near-interface N dangling bond with two Si back bonds for Si$_{3}$N$_{4}$ on polar-oriented Al$_{0.25}$Ga$_{0.75}$N, 3.3 Å into the amorphous Si3N4 from interface 1, the metal face, (0001), of Al0.25Ga0.75N against Si3N4, Fermi level at the VBM of Al0.25Ga0.75N, against H2 molecules; HSE06 (remark: one site in one model; the defect moves or rebonds away from this site; not checked against measurements); ΔE$_{f}$ (q = -1) from the H-terminated site 3.43 eV
near-interface Si dangling bond with two Si and one Ge back-bonds in the HfO$_{2}$/SiO$_{2}$/Si-strained Si$_{0.5}$Ge$_{0.5}$(001) stack, 0.6 Å into the Si0.5Ge0.5 from interface 1, the upper (001) face of Si0.5Ge0.5 against SiO2, Fermi level at the VBM of Si0.5Ge0.5, against H2 molecules; r2SCAN (remark: one site in one model; not checked against measurements); ΔE$_{f}$ (q = +1) from the H-terminated site 1.49 eV; ΔE$_{f}$ (q = 0) from the H-terminated site 1.13 eV; ΔE$_{f}$ (q = -1) from the H-terminated site 1.23 eV
N dangling bond (backed by three Ga) near the interface of HfO$_{2}$ on GaN(0001), 1.3 Å into the GaN from interface 2, the N face, (000-1), of GaN against HfO2, Fermi level at the VBM of GaN, against H2 molecules; HISS (remark: one site in one model; the defect moves or rebonds away from this site; not checked against measurements); ΔE$_{f}$ (q = +1) from the H-terminated site 0.74 eV
SiO2 on Si(001) under 1.5% biaxial tension, Si dangling bond (backed by three Si, a centre of the Pb family) near the interface, 0.9 Å into the Si from interface 1, Fermi level at the VBM of Si, against H2 molecules; HSE06 (remark: one site in one model; not checked against measurements); ΔE$_{f}$ (q = +1) from the H-terminated site 1.29 eV; ΔE$_{f}$ (q = 0) from the H-terminated site 1.19 eV; ΔE$_{f}$ (q = -1) from the H-terminated site 1.98 eV
O dangling bond (one Al back-bond) near the a-Al$_{2}$O$_{3}$/1L-WSe$_{2}$ interface, 1.0 Å into the amorphous Al2O3 from interface 2, Fermi level at the VBM of monolayer WSe2, against H2 molecules; HSE06+D3(BJ) (remark: one site in one model; not converged with the cell's size; not checked against measurements); ΔE$_{f}$ (q = +1) from the H-terminated site 3.00 eV
Ge3≡Ge• center near the Ge(001)/nitrided GeO$_{2}$ interface, 0.9 Å into the Ge from interface 2, Fermi level at the VBM of Ge, against H2 molecules; HISS (remark: one site in one model; not checked against measurements); ΔE$_{f}$ (q = +1) from the H-terminated site 0.98 eV; ΔE$_{f}$ (q = 0) from the H-terminated site 0.73 eV; ΔE$_{f}$ (q = -1) from the H-terminated site 1.05 eV
a Si dangling bond (backed by two Ge and one O) near the interface of HfO2/SiO2 on Si0.75Ge0.25(001) strained to Si, 0.4 Å into the Si0.75Ge0.25 from interface 4, the lower (001) face of Si0.75Ge0.25 against SiO2, Fermi level at the VBM of Si0.75Ge0.25, against H2 molecules; HSE06 (remark: one site in one model; not checked against measurements); ΔE$_{f}$ (q = +1) from the H-terminated site 1.41 eV; ΔE$_{f}$ (q = 0) from the H-terminated site 1.38 eV; ΔE$_{f}$ (q = -1) from the H-terminated site 2.07 eV
•Si≡C3 defect near the interface of SiO$_{2}$ on polar-face 4H-SiC in model 3, 0.7 Å into the 4H-SiC from interface 1, the Si face, (0001), of 4H-SiC against SiO2, Fermi level at the VBM of 4H-SiC, against H2 molecules; r2SCAN (remark: one site in one model; not checked against measurements); ΔE$_{f}$ (q = +1) from the H-terminated site 0.50 eV; ΔE$_{f}$ (q = 0) from the H-terminated site 1.57 eV; ΔE$_{f}$ (q = -1) from the H-terminated site 4.01 eV
near-interface Ga dangling bond with three N back-bonds at Si$_{3}$N$_{4}$ on both polar faces of GaN, 0.6 Å into the GaN from interface 1, the Ga face, (0001), of GaN against Si3N4, Fermi level at the VBM of GaN, against H2 molecules; r2SCAN (remark: one site in one model; the defect moves or rebonds away from this site; not checked against measurements); ΔE$_{f}$ (q = -1) from the H-terminated site 2.83 eV
Si dangling bond back-bonded to three Si atoms near the interface of a Si(001)/SiO$_{2}$/HfO$_{2}$ stack, 0.7 Å into the Si from interface 4, the lower (001) face of Si against SiO2, Fermi level at the VBM of Si, against H2 molecules; r2SCAN (remark: one site in one model; a lower electronic state wasn't relaxed; not checked against measurements); ΔE$_{f}$ (q = +1) from the H-terminated site 1.20 eV
a Ge dangling bond (backed by two Ge and one O) near the interface of Al2O3 on Ge(001), 0.8 Å into the Ge from interface 1, the upper (001) face of Ge against Al2O3, Fermi level at the VBM of Ge, against H2 molecules; HISS (remark: one site in one model; not checked against measurements); ΔE$_{f}$ (q = +1) from the H-terminated site 1.23 eV; ΔE$_{f}$ (q = 0) from the H-terminated site 0.94 eV; ΔE$_{f}$ (q = -1) from the H-terminated site 1.25 eV
O dangling bond (backed by one Si) near the interface of SiO2 on Si0.75Ge0.25(110) strained to Si, 5.8 Å into the amorphous SiO2 from interface 1, Fermi level at the VBM of Si0.75Ge0.25, against H2 molecules; HSE06 (remark: one site in one model; not checked against measurements); ΔE$_{f}$ (q = 0) from the H-terminated site 3.21 eV; ΔE$_{f}$ (q = -1) from the H-terminated site 2.51 eV
an In dangling bond (backed by two P and one O) near the interface of Al2O3 on In-terminated InP(001), 0.3 Å into the InP from interface 2, the lower cation-terminated (001) face of InP against Al2O3, Fermi level at the VBM of InP, against H2 molecules; HSE06 (remark: one site in one model; the defect moves or rebonds away from this site; not checked against measurements); ΔE$_{f}$ (q = +1) from the H-terminated site -1.25 eV
O dangling bond (backed by three Hf) near the interface of amorphous HfO$_{2}$ on monolayer MoS$_{2}$, 2.0 Å into the amorphous HfO2 from interface 1, Fermi level at the VBM of monolayer MoS2, against H2 molecules; r2SCAN+rVV10 (remark: one site in one model; not checked against measurements); ΔE$_{f}$ (q = -1) from the H-terminated site 2.26 eV
Si$_{2}$N$_{2}$O/Si(001), Si dangling bond (backed by three Si, a centre of the Pb family) near the interface, 0.9 Å into the Si from interface 1, Fermi level at the VBM of Si, against H2 molecules; r2SCAN (remark: one site in one model; not checked against measurements); ΔE$_{f}$ (q = +1) from the H-terminated site 1.00 eV; ΔE$_{f}$ (q = 0) from the H-terminated site 0.91 eV; ΔE$_{f}$ (q = -1) from the H-terminated site 1.77 eV
a Si dangling bond (backed by three N) near the interface of SiO2 on Si3N4, 6.8 Å into the amorphous Si3N4 from interface 1, Fermi level at the VBM of amorphous Si3N4, against H2 molecules; r2SCAN (remark: one site in one model; a lower state of another sort isn't counted; not checked against measurements); ΔE$_{f}$ (q = -1) from the H-terminated site 4.15 eV
an O dangling bond (backed by one Si) near the interface of amorphous SiO2 on monolayer MoS2, 1.5 Å into the amorphous SiO2 from interface 1, Fermi level at the VBM of monolayer MoS2, against H2 molecules; HISS (remark: one site in one model; not checked against measurements); ΔE$_{f}$ (q = -1) from the H-terminated site 3.45 eV
threefold-coordinated C atom with one dangling bond and three Si neighbours, near the interface between Al$_{2}$O$_{3}$ and 4H-SiC(0001), 1.0 Å into the 4H-SiC from interface 2, the C face, (000-1), of 4H-SiC against Al2O3, Fermi level at the VBM of 4H-SiC, against H2 molecules; HSE06 (remark: one site in one model; not checked against measurements); ΔE$_{f}$ (q = +1) from the H-terminated site 2.20 eV; ΔE$_{f}$ (q = 0) from the H-terminated site 2.01 eV; ΔE$_{f}$ (q = -1) from the H-terminated site 3.40 eV
N dangling bond (backed by three Ga) near the interface of Al$_{2}$SiO$_{5}$ on GaN(0001), 1.2 Å into the GaN from interface 2, the N face, (000-1), of GaN against Al2SiO5, Fermi level at the VBM of GaN, against H2 molecules; HISS (remark: one site in one model; not checked against measurements); ΔE$_{f}$ (q = +1) from the H-terminated site 1.26 eV; ΔE$_{f}$ (q = 0) from the H-terminated site 2.62 eV; ΔE$_{f}$ (q = -1) from the H-terminated site 4.72 eV
dangling bond on an O atom bonded to two Al, near the interface between amorphous Al$_{2}$O$_{3}$ and 1L MoS$_{2}$, 1.2 Å into the amorphous Al2O3 from interface 1, Fermi level at the VBM of monolayer MoS2, against H2 molecules; HISS (remark: one site in one model; the defect moves or rebonds away from this site; includes a wider rearrangement of the stack; not converged with the cell's size; its depth differs with its charge; not checked against measurements); ΔE$_{f}$ (q = +1) from the H-terminated site 2.05 eV
Ga dangling bond backed by two As atoms and one O atom near the Al$_{2}$O$_{3}$ interface with the cation-terminated (001) face of In$_{0.5}$Ga$_{0.5}$As, 0.3 Å into the In0.5Ga0.5As from interface 2, the lower cation-terminated (001) face of In0.5Ga0.5As against Al2O3, Fermi level at the VBM of In0.5Ga0.5As, against H2 molecules; HISS (remark: one site in one model; its depth differs with its charge; not checked against measurements); ΔE$_{f}$ (q = -1) from the H-terminated site 2.07 eV
threefold-coordinated Si atom with one dangling bond and three Si neighbours, near the interface between Al$_{2}$O$_{3}$ and Si(001), 0.6 Å into the Si from interface 2, the lower (001) face of Si against Al2O3, Fermi level at the VBM of Si, against H2 molecules; HSE06 (remark: one site in one model; not checked against measurements); ΔE$_{f}$ (q = +1) from the H-terminated site 1.19 eV; ΔE$_{f}$ (q = 0) from the H-terminated site 1.21 eV; ΔE$_{f}$ (q = -1) from the H-terminated site 1.97 eV
an As dangling bond (backed by two Ga and one Al) near the interface of Al2O3 on As-terminated GaAs(001), 1.0 Å into the GaAs from interface 2, the lower As-terminated (001) face of GaAs against Al2O3, Fermi level at the VBM of GaAs, against H2 molecules; r2SCAN (remark: one site in one model; not checked against measurements); ΔE$_{f}$ (q = +1) from the H-terminated site -0.73 eV; ΔE$_{f}$ (q = -1) from the H-terminated site 0.85 eV
an N dangling bond (backed by two Si) near the interface of Si3N4 on Si(111), 3.1 Å into the amorphous Si3N4 from interface 2, Fermi level at the VBM of Si, against H2 molecules; HISS (remark: one site in one model; not checked against measurements); ΔE$_{f}$ (q = 0) from the H-terminated site 2.35 eV; ΔE$_{f}$ (q = -1) from the H-terminated site 1.87 eV
silicon dangling bond with two Si neighbors and one O neighbor, near the interface between Si(001) and HfO$_{2}$, 0.6 Å into the Si from interface 2, the lower (001) face of Si against HfO2, Fermi level at the VBM of Si, against H2 molecules; HSE06 (remark: one site in one model; not checked against measurements); ΔE$_{f}$ (q = +1) from the H-terminated site 0.99 eV; ΔE$_{f}$ (q = 0) from the H-terminated site 1.31 eV; ΔE$_{f}$ (q = -1) from the H-terminated site 2.31 eV
dangling bond on an O atom bonded to two Hf, near the interface between amorphous HfO$_{2}$ and 1L WS$_{2}$, 1.2 Å into the amorphous HfO2 from interface 1, Fermi level at the VBM of monolayer WS2, against H2 molecules; r2SCAN+rVV10 (remark: one site in one model; not checked against measurements); ΔE$_{f}$ (q = -1) from the H-terminated site 2.18 eV
Si dangling bond back-bonded to three Si atoms near the interface of a Si(001)/SiO$_{2}$/Hf$_{0.5}$Zr$_{0.5}$O$_{2}$ stack, 0.6 Å into the Si from interface 1, the upper (001) face of Si against SiO2, Fermi level at the VBM of Si, against H2 molecules; r2SCAN (remark: one site in one model; not checked against measurements); ΔE$_{f}$ (q = +1) from the H-terminated site 1.28 eV; ΔE$_{f}$ (q = 0) from the H-terminated site 1.12 eV; ΔE$_{f}$ (q = -1) from the H-terminated site 1.69 eV
O dangling bond (backed by one Si) near the interface of SiO2 on Si0.5Ge0.5(001) strained to Si, 5.5 Å into the amorphous SiO2 from interface 1, Fermi level at the VBM of Si0.5Ge0.5, against H2 molecules; HSE06 (remark: one site in one model; not checked against measurements); ΔE$_{f}$ (q = -1) from the H-terminated site 2.50 eV
N dangling bond (backed by three Ga) near the interface of SiO$_{2}$ on GaN(1$\bar{1}$00), 1.0 Å into the GaN from interface 1, Fermi level at the VBM of GaN, against H2 molecules; r2SCAN (remark: one site in one model; not checked against measurements); ΔE$_{f}$ (q = 0) from the H-terminated site 2.59 eV; ΔE$_{f}$ (q = -1) from the H-terminated site 3.47 eV